Simulation summary

[PET-OMat-S (machine-learned potential)] TiNb2Al9 [Fmmm], at 10 GPa: volume = 14.9 Å³/atom
[PET-MAD-S 1.6 (machine-learned potential)] MgCdSeS [P1]: volume = 25.0 Å³/atom
[AM05] lanthanum cobalt nickel selenide (La2CoNiSe6) [R-3, No. 148]: volume = 20.5 Å³/atom
[r2SCAN meta-GGA] Hg3MgS3Te [Pmn21, No. 31]: volume = 27.4 Å³/atom
[HISS] W5Mo4 intermetallic [I4/mmm, No. 139], -3% biaxial strain in the (100) plane: volume = 14.9 Å³/atom
[SCAN] Heusler HfRu2Sn [Fm-3m]: volume = 16.1 Å³/atom
[r2SCAN meta-GGA] HgCdSn2Sb4 [I-4]: volume = 35.0 Å³/atom
[HSE06 hybrid DFT] MoTiCN [R3m], at 7.5 GPa: volume = 9.6 Å³/atom
[DFT (PBEsol)] Mg2HgZnS4 [R3m]: volume = 22.4 Å³/atom
[DFT (PBEsol)] GaB2N2P [I-4m2, No. 119], +1.2% biaxial strain in the (001) plane: volume = 9.7 Å³/atom
[DFT (PBEsol)] Pd4Cu [I4/mmm]: volume = 13.9 Å³/atom
[rVV10] Pt3GeSe4Te4 [Cm]: volume = 24.7 Å³/atom